Computed values

MnScO₃ (manganese scandium oxide) (space group P2₁/c) | PBE | formation energy -2.6 eV per atom
RbI₇ (rubidium iodide) (space group R3m), spin-paired calculation | r2SCAN | formation energy -0.4 eV per atom
Y₂Co₂Ga intermetallic (space group Immm) | r2SCAN | formation energy -0.3 eV per atom
Li2CoCrO4 (space group P3m1) | r2SCAN+U | formation energy -2.0 eV per atom
RbV2NS2 (space group P4/mmm) | r2SCAN+rVV10 | formation energy -1.3 eV per atom
Sr2Ni3F12 (space group R-3) | r2SCAN+U | formation energy -2.8 eV per atom
NaErO₂ (sodium erbium oxide) (space group C2/c) | r2SCAN | formation energy -3.1 eV per atom
NaMn₃V₄O₁₂ (sodium manganese vanadium oxide) (space group Im3̄) | r2SCAN | formation energy -2.4 eV per atom
Bi₂MnGaO₆ (bismuth manganese gallium oxide) (space group Pc) | r2SCAN+U+rVV10 | formation energy -1.7 eV per atom
Ba5SrO2(CO4)2 (space group P21) | r2SCAN | formation energy -2.6 eV per atom
K₂Cr₃S₄ (potassium chromium sulfide) (space group Fmmm) | r2SCAN+rVV10 | formation energy -1.1 eV per atom
Re₂MnNiSi₂ (rhenium manganese nickel silicide) (space group Cmcm), spin-paired calculation | r2SCAN | formation energy -0.2 eV per atom
ZrMnFe intermetallic (space group Imma) | PBEsol | formation energy -0.2 eV per atom
Cr₄Ge₂O₉ (space group C2) | r2SCAN+U | formation energy -1.9 eV per atom
FeCl₃ (iron chloride) (space group Pnma) | r2SCAN+rVV10 | formation energy -1.1 eV per atom; vs measured: FeCl3 (R-3): formation enthalpy -399.49 kJ/mol (298.15 K)
PbMnO₃ (lead manganese oxide) (space group P4mm) | r2SCAN+U | formation energy -1.6 eV per atom
ScNaSbBr (space group P4/mmm), spin-paired calculation | r2SCAN | formation energy -1.4 eV per atom
Cu₂Mg₂S₃ (copper magnesium sulfide) (space group R3̄m) | r2SCAN | formation energy -1.0 eV per atom
SrCO₃ (space group Ama2) | PBE | formation energy -2.2 eV per atom; vs measured: SrCO3 (Pnma): formation enthalpy -1220.1 kJ/mol (298 K)
TlMn₂F₆ (thallium manganese fluoride) (space group Fm3̄m) | r2SCAN | formation energy -2.7 eV per atom
MnFeIrPt (space group P4mm) | PBE | formation energy -0.2 eV per atom
CrVN₂ (chromium vanadium nitride) (space group P6₃/mmc) | r2SCAN | formation energy -1.0 eV per atom
Be₂LiNa₂KF₈ (space group P3̄m1) | r2SCAN | formation energy -3.3 eV per atom
PbPd₂O₂ (lead palladium oxide) (space group C2/c), spin-paired calculation | r2SCAN | formation energy -0.6 eV per atom